PET-MAD-S 1.6 (machine-learned potential) gives TiP-type hafnium phosphide a formation energy of -1.4 eV/atom.
DFT-PBEsol gives cubic perovskite CaNbO₃ in Pm3̄m a formation energy of -2.8 eV/atom.
hybrid DFT (HSE06) gives CsH₂I₄Rb in I422 a formation energy of -0.9 eV/atom.
SevenNet-0 (machine-learned potential) gives BaHfO₈Sb₂ in P3̄m1 a formation energy of -2.1 eV/atom.
r2SCAN+SOC gives AuCa₂Si in Fm3̄m a formation energy of -0.6 eV/atom.
DFT (r2SCAN) predicts that CaPb₄Te₅ in I4/mmm has a formation energy of -0.8 eV/atom.
MACE-MPA-0 (machine-learned potential) predicts that Cs2PbSeSO8 in R3m has a formation energy of -1.6 eV/atom.
PBEsol+D3 gives chalcopyrite CuInSe2 in I-42d a formation energy of -0.4 eV/atom. As measured, it has a formation enthalpy of -200 kJ/mol, or -0.52 eV/atom.
DFT (r2SCAN) gives AuBiGe in P3m1 a formation energy of 0.1 eV/atom.
r2SCAN+SOC predicts that Ag5Ge in C2/m has a formation energy of 0.1 eV/atom.
MACE-MPA-0 (machine-learned potential) predicts that Al₅N₂PSb₂ in Cm (remark: doubtful: it relaxed to a cell whose proportions differ from the given one's by over 8%) has a formation energy of -0.5 eV/atom.
DFT (r2SCAN) predicts that Sr3Ca2Bi2O2 in P-4m2 has a formation energy of -1.9 eV/atom.
r2SCAN+D3(BJ) gives Cd₂H₂O₃ in P3̄m1 a formation energy of -1.2 eV/atom.
DFT-PBEsol gives Cd₂Cl₇Tl₃ in I4/mmm a formation energy of -1.0 eV/atom.
DFT-PBEsol predicts that CdMgSTe₄Zn₃ in Cm has a formation energy of -0.5 eV/atom.
MACE-MPA-0 (machine-learned potential) gives Nb₂NiRuSn₂ in I4̄2d a formation energy of -0.3 eV/atom.
vdW-DF3-opt1 gives BiCaHMg in P4/nmm a formation energy of -0.6 eV/atom.
N12 gives Ag₄GeSiTe₆ in Cm a formation energy of 0.0 eV/atom.
PET-OMat-S+D3(BJ) (machine-learned potential) predicts that Mg2Al2S2Se3 in P-3m1 has a formation energy of -1.2 eV/atom.
DFT (LDA) gives GeIn₂S in R3̄m (remark: doubtful: it includes the strain energy of another functional's geometry) a formation energy of -0.2 eV/atom.
SevenNet-0 (machine-learned potential) predicts that GaIn₃Te₄ in Cmcm has a formation energy of -0.3 eV/atom.
DFT-PBEsol predicts that BeSTe₃Zn₃ in Cm has a formation energy of -0.5 eV/atom.
DFT (LDA) predicts that ZnHfN2 in I41/amd (remark: doubtful: it includes the strain energy of another functional's geometry) has a formation energy of -1.2 eV/atom.
PET-OMat-S (machine-learned potential) predicts that Ag₂Cu₃Ge in R3̄m has a formation energy of 0.0 eV/atom.